Crystal  Symmetry  System  Theory  Remark  O 1s XPS chemical shift vs. the equivalent site in the defect-free crystal [eV]  O 1s XPS chemical shift vs. the mean of all oxygen sites in the defect-free crystal [eV]  Initial-state contribution to the O 1s core-level shift relative to the same site in the perfect crystal [eV]  Final-state relaxation contribution to the O 1s BE shift from the perfect-lattice value at the same site [eV]
monoclinic indium gallium zinc oxide (InGaZnO4)  P2/m  Sn-for-Ga substitution, Ga and Zn ordered in rows, charge +1, atom: O with 1 Ga at 1.92 Å, 2 Zn at 2.04 Å and 1 Sn at 2.12 Å, 2.1 Å from the defect  r2SCAN ΔSCF  such values missed their lab check  0.93  1.01  1.01  -0.08